Simulation summary

Within r²SCAN shifted to the HSE06 gap + spin-orbit coupling, BiO6Ra2Ta in R-3 is found to have a direct absorption onset at α = 1 μm⁻¹ of 3.07 eV, a calculated absorption edge offset above Eg of 0.00 eV, a direct absorption onset at α = 10 μm⁻¹ of 3.61 eV, a direct absorption coefficient at 589 nm of 0.00 per μm and a maximum theoretical PV efficiency for a 0.5-micrometer-thick absorber (direct absorption only) of 3.6 %.

Within r²SCAN+rVV10 shifted to the HSE06 gap, CdCl6KTl in P312 is found to have a direct absorption onset at α = 1 μm⁻¹ of 3.83 eV, a calculated absorption edge offset above Eg of 0.20 eV, a direct absorption onset at α = 10 μm⁻¹ of 4.19 eV, a direct absorption coefficient at 589 nm of 0.00 per μm and a maximum theoretical PV efficiency for a 0.5-micrometer-thick absorber (direct absorption only) of 0.3 %.

CsHI in Immm was studied in r²SCAN shifted to the HSE06 gap + spin-orbit coupling, where its direct absorption onset at α = 1 μm⁻¹ equals 4.85 eV, its calculated absorption edge offset above Eg equals 0.04 eV, its direct absorption onset at α = 10 μm⁻¹ equals 5.26 eV, its direct absorption coefficient at 589 nm equals 0.00 per μm and its maximum theoretical PV efficiency for a 0.5-micrometer-thick absorber (direct absorption only) equals 0.0 %.

O9Se3Te in Cc was studied in r²SCAN shifted to the HSE06 gap, where its direct absorption onset at α = 1 μm⁻¹ equals 3.70 eV, its calculated absorption edge offset above Eg equals 0.04 eV, its direct absorption onset at α = 10 μm⁻¹ equals 3.84 eV, its direct absorption coefficient at 589 nm equals 0.00 per μm and its maximum theoretical PV efficiency for a 0.5-micrometer-thick absorber (direct absorption only) equals 0.5 %.

Within r²SCAN shifted to the HSE06 gap, Na3O6PuY2 in C2/m is found to have a direct absorption onset at α = 1 μm⁻¹ of 3.24 eV, a calculated absorption edge offset above Eg of 0.29 eV, a direct absorption onset at α = 10 μm⁻¹ of 4.03 eV, a direct absorption coefficient at 589 nm of 0.00 per μm and a maximum theoretical PV efficiency for a 0.5-micrometer-thick absorber (direct absorption only) of 2.4 %.

CeFrSe2 in R-3m was studied in r²SCAN+rVV10 shifted to the HSE06 gap, where its direct absorption onset at α = 1 μm⁻¹ equals 3.06 eV, its calculated absorption edge offset above Eg equals 0.16 eV, its direct absorption onset at α = 10 μm⁻¹ equals 4.85 eV, its direct absorption coefficient at 589 nm equals 0.00 per μm and its maximum theoretical PV efficiency for a 0.5-micrometer-thick absorber (direct absorption only) equals 2.9 %.

Within r²SCAN shifted to the HSE06 gap, B2H8NaRb in P3m1 is found to have a direct absorption onset at α = 1 μm⁻¹ of 7.51 eV, a calculated absorption edge offset above Eg of 0.03 eV, a direct absorption onset at α = 10 μm⁻¹ of 7.97 eV, a direct absorption coefficient at 589 nm of 0.00 per μm and a maximum theoretical PV efficiency for a 0.5-micrometer-thick absorber (direct absorption only) of 0.0 %.

Within r²SCAN shifted to the HSE06 gap, NaInCr2O8·2H2O in C2/m is found to have a direct absorption onset at α = 1 μm⁻¹ of 4.21 eV, a calculated absorption edge offset above Eg of 0.12 eV, a direct absorption onset at α = 10 μm⁻¹ of 4.30 eV, a direct absorption coefficient at 589 nm of 0.00 per μm and a maximum theoretical PV efficiency for a 0.5-micrometer-thick absorber (direct absorption only) of 0.0 %.